Computed values

## clean amorphous InGaZnO4, surface Zn atom (bonded to 3 O, and to N of the adsorbate; 1.5 Å below the adsorbate-free surface's top heavy atom) beside intact adsorbed Hf(NMe2)4, adsorbate coverage of 0.86 per nm²
r2SCAN+rVV10 results
remark: one small patch, and a learned potential made the glass; partly dissociated, with a bond stretched by over 18%
distance from Zn to its nearest bonded O neighbour: 1.96 Å
d_max(Zn–O): 2.02 Å
bond length between surface Zn and adsorbate N: 2.05 Å